First-principles data

formula & space group & case & theory & remark & result \\
\hline
(CH₃)₂NNH₂(ads) → CH₃N(CH₂)NH₂(ads) + H(ads) on Ir(111) at a Cl precoverage of 7.8 nm⁻² & - & 1.03 nm² cell & optB88-vdW//rev-vdW-DF2 & the same calculation in rev-vdW-DF2 missed its lab check on clean surfaces' barriers; the search may have missed a lower arrangement of the layer & forward barrier E_a,fwd, referenced to the adsorbed reactant 0.96 eV; ΔE_a,app (covered − clean), with gas-phase reference states 0.57 eV \\
Bi monomer at a close-packed step on Au(100) & - & - & transition-state theory on RPBE with r²SCAN+rVV10's prefactor & the same calculation in r2SCAN+rVV10 missed its lab check on barriers & k_hop,down per path (T = 25 °C) 0.00010 s⁻¹; k_hop,down per path (T = 100 °C) 0.19 s⁻¹; k_hop,down per path (T = 250 °C) 970 s⁻¹; k_hop,down per path (T = 400 °C) 110000 s⁻¹ \\
single Ar atom inserted into amorphous Ru₅₀Ta₅₀ & - & in one cell, at the highest saddle of the easiest endless path, with nearby atoms Ru 2.32, Ta 2.34, Ru 2.39, Ta 2.70 Å away, without zero-point energy & PBEsol on rescaled r²SCAN geometries & not checked against measurements; for H in metallic glasses such barriers are mostly above the measured ones; a learned potential made the glass & apparent activation energy of Ar permeation per atom, gas-phase reference 8.51 eV \\
reaction NiCp(NO)* → Ni(NO)* + (Cp)* on Ni/Si-terminated NiSi(111) precovered with 2.6 Si per nm² & - & 1.16 nm² cell & rev-vdW-DF2 & this method missed its lab check on clean surfaces' barriers; the path may rise further; only an estimate, as no saddle converged & transition-state level on the energy profile, with the gas-phase reactant as zero -0.91 eV \\
silicon carbodiimide nitride (Si₂CN₄) & Aea2 & Sn_C & DFT (r2SCAN) & this charge state isn't settled & nearest-neighbour Sn–N distance, charge state -4 1.99 angstrom; Sn dopant offset from the lattice site at q = -4 1.47 angstrom \\
decomposition of SiCl₄* to SiCl₃* + Cl* over silicon-terminated tetragonal WSi₂(112) with preadsorbed nitrogen (7.2 atoms/nm²) & - & 1.24 nm² cell & rev-vdW-DF2 & this method missed its lab check on clean surfaces' barriers; the barrier may be too high, as the path starts above the reactants' lowest state; the saddle has no imaginary mode on a rigid slab; the surface itself rearranges; the layer rearranges into a higher form than its reference, and a lower one may exist; the clean surface's value is doubtful & ΔE_a,app (covered − clean), with gas-phase reference states 0.80 eV \\
amorphous phase of In-Ga-Zn-O with 1:3:6 cation stoichiometry & - & In atom (neighbours O at 2.06, 2.09, 2.11, 2.16 and 2.18 Å; nearest metal Zn at 3.07 Å), defect-free, quenched sample 8 & LAK ΔSCF on r²SCAN geometries & not checked against measurements; a learned potential made the glass & E_B(In 3d) − ⟨E_B(In 3d, defect-free film)⟩ 0.08 eV \\
hydroxylated (0001) surface of α-Al₂O₃ with a bridging OH density of 15.3 nm⁻² & - & surface O atom (bonded to H and 2 Al, and to Ni of the adsorbate; donating 2 H bonds to O; level with the adsorbate-free surface's top heavy atom; one of 2 alike) beside the adsorbed product of the step O-H* + NiCp2 → O-Ni(C5H5)* + CpH, coverage 0.73 per nm² & r²SCAN ΔSCF on r²SCAN+rVV10 geometries & its lab check passed, but had no case like this; the product may have lower forms & O 1s binding energy (referenced to the vacuum level of the adsorbate-free surface, calibrated to one measured line) 535.53 eV; oxygen 1s core-electron binding energy shift (ΔCEBE) from the same level in the substrate 1.29 eV; initial-state term of ΔE_B(O 1s) relative to the substrate line 0.92 eV; O 1s XPS shift due to final-state effects, measured from the substrate's own peak 0.37 eV \\
InGaZnO₄ quenched into the amorphous state at 270 K ps⁻¹ & - & O atom (bonded to 1 In, 1 Ga and 2 Zn; 3.97 Å from the defect) at an O vacancy holding one H (charge -1; as H on metal; the missing O was bonded to 1 In, 1 Ga and 2 Zn; nearest metals Ga at 1.7 Å, Zn at 1.9 Å, In at 2.1 Å, Zn at 2.2 Å and Zn at 3.4 Å) & DFT (r2SCAN) & such values missed their lab check; a learned potential made the glass; metals trap two of the electrons, and in HSE06 such forms are almost never as stable as charge +1 & C_Q (e²qQ/h) of ¹⁷O -2.60 MHz; η_Q 0.31 \\
reaction Sc(Me-amd)Cp2* → Sc(cyclo[CCHCHCHCH])(Me-amd)(Cp)* + H* on Sc/Si-terminated ScSi(010) (axes c < a < b) & - & Me-amd: N,N'-dimethylacetamidinate & rev-vdW-DF2 & this method missed its lab check; an adsorbate's ring lies on the surface, and has nearly left its metal & forward barrier E_a,fwd, referenced to the adsorbed reactant 0.94 eV \\
amorphous InGaO_x (In/Ga = 1/2) & - & In atom (bonded to 6 O at 2.06 to 2.63 Å), defect-free, quenched sample 6 & r²SCAN with semicore states & such values missed their lab check, which had only other elements; a learned potential made the glass & ¹¹⁵In C_Q -274 MHz \\
hydroxylated monoclinic ZrO2(-111), with 4.5 bridging OH per nm² & - & F atom (bonded to Si, and to Zr of the surface; one of 2 alike) of intact adsorbed SiF4, coverage 0.75 per nm² & HSE06 ΔSCF on r²SCAN+rVV10 geometries & its lab check passed, but had no case like this; a bond of the surface opens & F 1s binding energy (referenced to the vacuum level of the adsorbate-free surface, calibrated to one measured line) 690.09 eV \\